Relaxed structures from a DFT study of the recoil ejection of F from the surface of initially bare Al(100), then modified (added F: 18.9 per nm²)

They can include metastable forms, forms that only their symmetry keeps from distorting, and reference structures, such as a clean host or a free molecule. Many lattices were held, and may come from another functional. Learned potentials proposed many of the starting structures, and made any amorphous part.

A slab (80 Al and 24 F atoms), relaxed in r2SCAN with the first 32 atoms held:
104
Lattice="11.281 0 0 0 11.281 0 0 0 26" pbc="T T F"
Al 1.41 1.41 2
Al 4.23 1.41 2
Al 7.051 1.41 2
Al 9.871 1.41 2
Al 1.41 4.23 2
Al 4.23 4.23 2
Al 7.051 4.23 2
Al 9.871 4.23 2
Al 1.41 7.051 2
Al 4.23 7.051 2
Al 7.051 7.051 2
Al 9.871 7.051 2
Al 1.41 9.871 2
Al 4.23 9.871 2
Al 7.051 9.871 2
Al 9.871 9.871 2
Al 0 0 3.994
Al 2.82 0 3.994
Al 5.641 0 3.994
Al 8.461 0 3.994
Al 0 2.82 3.994
Al 2.82 2.82 3.994
Al 5.641 2.82 3.994
Al 8.461 2.82 3.994
Al 0 5.641 3.994
Al 2.82 5.641 3.994
Al 5.641 5.641 3.994
Al 8.461 5.641 3.994
Al 0 8.461 3.994
Al 2.82 8.461 3.994
Al 5.641 8.461 3.994
Al 8.461 8.461 3.994
Al 4.215 9.896 6.015
Al 7.067 9.896 6.015
Al 1.397 1.421 6.131
Al 4.222 1.448 6.08
Al 7.061 1.449 6.078
Al 9.886 1.421 6.131
Al 1.419 4.205 6.084
Al 4.228 4.209 6.095
Al 7.053 4.209 6.095
Al 9.863 4.205 6.083
Al 1.4 6.996 6.097
Al 4.228 6.971 6.092
Al 7.053 6.971 6.092
Al 9.881 6.997 6.097
Al 1.404 9.904 6.052
Al 9.878 9.904 6.053
Al 2.846 8.449 7.938
Al 8.434 8.448 7.94
Al 0.002 8.529 8.018
Al 5.64 8.515 7.982
Al 5.643 11.277 7.958
Al 2.847 0.015 8.117
Al 8.436 0.015 8.117
Al 2.811 2.815 8.116
Al 8.473 2.815 8.116
Al 0.002 0.035 8.24
Al 0.001 2.832 8.182
Al 5.642 2.781 8.172
Al 2.829 5.581 8.185
Al 5.636 5.584 8.198
Al 8.447 5.58 8.183
Al 11.279 5.594 8.159
Al 1.367 7.078 9.997
Al 9.904 7.081 9.989
Al 4.244 7.171 9.991
Al 7.023 7.166 9.989
Al 1.643 9.697 10.004
Al 9.644 9.702 10.001
Al 4.312 9.892 10.004
Al 6.975 9.887 10.003
Al 5.634 1.064 10.389
Al 0.001 0.732 10.808
F 1.206 10.738 11.408
F 10.081 10.735 11.411
F 1.229 1.85 11.55
F 4.379 1.78 11.525
F 6.89 1.776 11.526
F 10.048 1.847 11.548
F 2.813 3.895 11.543
F 8.456 3.891 11.54
F 5.637 3.961 11.613
F 11.278 4.031 11.673
F 1.59 6.424 11.7
F 9.67 6.425 11.687
F 4.036 6.563 11.705
F 7.224 6.558 11.704
Al 4.236 3.249 12.558
Al 7.036 3.246 12.558
Al 1.393 3.293 12.592
Al 9.88 3.29 12.587
Al 2.828 6.047 12.948
Al 8.44 6.044 12.94
F 2.82 2.544 13.448
F 8.454 2.542 13.446
F 4.063 4.813 13.437
F 7.21 4.81 13.438
F 1.616 4.81 13.519
F 9.658 4.811 13.507
F 5.636 2.709 13.586
F 11.277 2.728 13.615
F 2.811 7.242 14.071
F 8.462 7.242 14.059
